Calculated properties

a-InGaZnO (In:Ga:Zn = 3:1:2), Ga atom (neighbours O at 1.86, 1.91, 1.98 and 2.13 Å; H at 1.66 Å; nearest metal Zn at 3.15 Å; 1.66 Å from the defect) at an O vacancy holding two H (charge 0; as two H on metals; the missing O was bonded to 2 In, 1 Ga and 1 Zn; nearest metals In at 2.0 Å, In at 2.2 Å, Ga at 2.3 Å, Zn at 2.8 Å and Ga at 3.3 Å); HSE06 on r2SCAN geometries (remark: such values missed their lab check; a learned potential made the glass; includes a lasting rearrangement of the glass); quadrupole coupling C_Q of ⁷¹Ga 13.5 MHz; field-gradient asymmetry η 0.56
the gas-phase oxidative addition RhCp + SiHCl3 → RhH(SiCl3)Cp; r2SCAN-D4//ωB97X-D3(BJ) (remark: the same calculation in ωB97M-V missed its lab check on transition metals' reaction enthalpies; an atom bridges the metal and another atom in the product); reaction enthalpy at 298 K -252.9 kJ/mol
single Al atom adsorbed on Rh(111); transition-state theory on PBEsol (remark: the same calculation in r2SCAN+rVV10 missed its lab check on barriers); rate per path of hopping in the easiest direction (25 °C) 1.4e+09 s⁻¹; rate per path of hopping in the easiest direction (100 °C) 7e+09 s⁻¹; rate per path of hopping in the easiest direction (250 °C) 4.4e+10 s⁻¹; rate per path of hopping in the easiest direction (400 °C) 1.2e+11 s⁻¹
bare (0001)-oriented β-Si3N4 surface, N atom (bonded to 3 Si) of intact adsorbed trisilylamine, θ = 0.67 nm⁻²; PBEsol ΔSCF on r2SCAN+rVV10 geometries (remark: not checked against measurements; the surface is metastable, as it has a lower form; at best metastable, as a reacted form is lower); core-level N 1s binding-energy shift (relative to N bonded to 3 Si in gaseous SiH3(NSi2H6)) 0.47 eV
silicon-I, (Sb_Si + C_i) complex, overall spin moment 1 μB when the defect charge is 0, 0 μB when it is -1; DD-r2SCAN; mass-weighted displacement ΔQ between the charge states (0/-1) 3.24 amu^½ Å; largest displacement of an atom between the charge states (0/-1) 0.25 Å
isolated Ta adatom at the B-type step (triangular microfacet) on Co(0001); transition-state theory on r2SCAN+rVV10 with RPBE's prefactor (remark: this method missed its lab check on barriers); rate per path of hopping along the step's foot (25 °C) 1.9e+07 s⁻¹; rate per path of hopping along the step's foot (100 °C) 1.8e+08 s⁻¹; rate per path of hopping along the step's foot (250 °C) 2.3e+09 s⁻¹; rate per path of hopping along the step's foot (400 °C) 9.7e+09 s⁻¹
atomic Cl adsorbed on Si-terminated NiSi2(111) precovered with 15.6 Ni per nm², 1.15 nm² cell; RPBE//rev-vdW-DF2 (remark: the same calculation in rev-vdW-DF2 missed its lab check on clean surfaces); adsorption energy (negative if bound) -2.77 eV; change in adsorption energy from the clean surface (positive if weaker) 0.44 eV
aqueous Si-O scission with OH⁻ as the etching species (Si(OH)F2-OSiH3 cluster for SiO2), 1 M etchant, 2 more waters treated explicitly, associative channel; PBE0-D3(BJ)/SMD//B3LYP-D4 (remark: this method missed its lab check; the change with temperature is unreliable); log10 of the Eyring rate per bond in s⁻¹ (80 °C, 1 mol/L of etchant) 4.7
a (001) superlattice of perovskite CaTiO3 and CaZrO3, 1 and 1 cation planes in turn, stress-free, space group P21, pseudocubic axes a ≤ b; LDA (remark: not checked against measurements; the cell is polar, so this may be a frozen ferroelectric's response); ionic polarization from formal charges 4.4 μC/cm²
rutile tin dioxide, Fe_Sn defect, charge state -1, 5 unpaired electrons, free-carrier scattering neglected, defect concentration 1 × 10²⁰ cm⁻³, directionally averaged; r2SCAN + T-matrix and Boltzmann transport (remark: this method missed its lab check on dopants that give free carriers; leaves out scattering by the defect's spin or reorientation); lattice thermal conductivity at 300 K (with only the defect's mass change) 42.7 W/(m K)
monoclinic hafnium oxide, (Sc_Hf + Zr_Hf) complex, charge +1, spin 1, about C1 symmetry, nucleus: O with 2 Hf at 2.16 to 2.26 Å and 1 Sc at 2.19 Å, 2.73 Å from the atom with the most spin; r2SCAN on HSE06 geometries (remark: in a test radical the isotropic part was over 25% off the all-electron value); isotropic ¹⁷O hyperfine coupling a -44.7 MHz; axial ¹⁷O hyperfine coupling b (A∥ = a + 2b) -48.2 MHz
one Pt atom on free-standing pristine monolayer 1H-WSe2, at 6% biaxial tension; rev-vdW-DF2 on r2SCAN+rVV10 geometries (remark: the same calculation in r2SCAN+rVV10 missed its lab check); binding energy (at its deepest site, against the free atom, positive if bound) 3.80 eV; energy relative to the free atom (at the transition state for passing through) -2.72 eV
Ge substituting for Ga at the 180° domain wall on (21-30) in wurtzite GaN, IDB* wall with one kink per 2.5 unit cells, moving by kink propagation, q = +1, wall area per defect 87 Å²; HSE06 on r2SCAN+rVV10 geometries (remark: not checked against measurements; uncorrected for its images' field, which can attract the wall); barrier for the wall to step through the defect (easier direction) 1.358 eV; barrier for the wall to step through the defect (harder direction) 1.359 eV; highest overall climb for the wall to pass the defect (easier direction) 1.359 eV; highest overall climb for the wall to pass the defect (harder direction) 1.422 eV
reaction Ni(iPr-dad)* + O* → Ni* + CH3CH(CH3)NCH(O)CHNCH(CH3)CH3* on Ni(111), iPr-dad: 1,4-diisopropyl-1,4-diazabutadiene; optB88-vdW//rev-vdW-DF2 (remark: the same calculation in rev-vdW-DF2 missed its lab check; the saddle is only one stage's, and another may be higher; DFT didn't follow the whole path); activation barrier from the separately adsorbed reactants 1.80 eV
diamond (carbon), (Ge_C + C_i) complex, charge -1, spin 1/2, about Cs symmetry, nucleus: Ge with 5 C at 1.80 to 2.08 Å, part of the defect, 2.43 Å from the atom with the most spin; r2SCAN on HSE06 geometries; quadrupole coupling eQVzz/h of ⁷³Ge 24.4 MHz; net spin on the atom (in its Voronoi cell) 0.003 electrons
CH3OH* → CH3* + OH* on CO/Mo(321) (CO precoverage = 9.0 nm⁻²), simulation cell of 1.11 nm² in the surface plane; rev-vdW-DF2 (remark: the layer has a lower arrangement that the search missed; the search may have missed a lower arrangement of the layer; the barrier may be too low, as DFT didn't follow the whole path); C-O distance in the transition state (breaking bond) 2.18 Å; magnitude of the transition state's imaginary frequency (rigid slab) 371 cm-1; net Bader charge on the adsorbate in the transition state -0.21 e; zero-point correction to the forward barrier -0.15 eV
rock salt GaN with Sr on 4.17% of the cation sites and Ti on 4.17% of the cation sites, stress-free, one quasi-random Ga44Sr2Ti2N48 cell; r²SCAN (remark: the same calculation in r2SCAN+rVV10 missed its lab check); energy relative to the wurtzite phase 835.8 meV per formula unit
wurtzite aluminum nitride, (Ti_Al + Zr_Al) complex, charge -1, spin 1/2, about Cs symmetry, nucleus: Zr with 5 N at 2.09 to 2.59 Å, part of the defect and with the most spin; PBEsol on HSE06 geometries (remark: not checked against measurements; the ground state is unsure); quadrupole coupling eQVzz/h of ⁹¹Zr 36.9 MHz
CrO2Cl2 + SiH(CH3)3 → CrH(O)2Cl + SiCl(CH3)3 (gas-phase ligand exchange); PW6B95-D3(BJ)//ωB97X-D3(BJ) (remark: not checked against measurements); activation enthalpy at 298 K (from separated reactants, singlet path) 64.5 kJ/mol
reaction Ni(iPr-dad)2* → Ni(iPr-dad)* + iPr-dad* on Al/Ni-terminated NiAl(110) precovered with 7.3 CH3 per nm², 1.64 nm² cell, iPr-dad: 1,4-diisopropyl-1,4-diazabutadiene; rev-vdW-DF2 (remark: this method missed its lab check on clean surfaces' barriers; the clean surface's value is doubtful); energy of the transition state less that on the clean surface, both relative to the gas 1.82 eV
single Mg atom adsorbed on Ag(111); transition-state theory on r2SCAN+rVV10 (remark: this method missed its lab check on barriers; only a scale, as the barrier is under 3 kT); rate per path of hopping in the easiest direction (25 °C) 4.4e+11 s⁻¹; rate per path of hopping in the easiest direction (100 °C) 6e+11 s⁻¹; rate per path of hopping in the easiest direction (250 °C) 8.5e+11 s⁻¹; rate per path of hopping in the easiest direction (400 °C) 1e+12 s⁻¹
subsurface interstitial B under the Mo/Si-terminated tetragonal MoSi2(110) surface, most stable subsurface site at depths of 2.15 to 4.3 Å, 1.9 B per nm²; BEEF-vdW on rescaled rev-vdW-DF2 geometries (remark: the same calculation in rev-vdW-DF2 missed its lab check on pure metals); absorption energy (B taken from gaseous BH3 minus 3/2 H2, negative if exothermic) 0.59 eV; energy relative to B on the surface 0.80 eV
elementary step Pt(CH2CHCH2)2* → Pt(CH2CHCH2)(CH2CHCH)* + H* on the Pt-precovered (17.7 per nm²) Si-terminated PtSi(011) surface, axes b < a < c, simulation cell of 1.58 nm² in the surface plane; rev-vdW-DF2 (remark: this method missed its lab check on clean surfaces' barriers; DFT didn't follow the whole path); energy of the transition state relative to the gas-phase reactant -2.04 eV
TiSi2 in Cmcm, free-standing 1.07 nm thick (001) film, 6 atomic layers, 300 K, current along [100]; r²SCAN (remark: not checked against measurements); ballistic conductance per width (Fermi level shifted by -0.2 eV) 6.65 G₀/nm; ballistic conductance per width (Fermi level shifted by -0.1 eV) 5.99 G₀/nm; ballistic conductance per width (Fermi level shifted by +0.1 eV) 4.56 G₀/nm; ballistic conductance per width (Fermi level shifted by +0.2 eV) 4.14 G₀/nm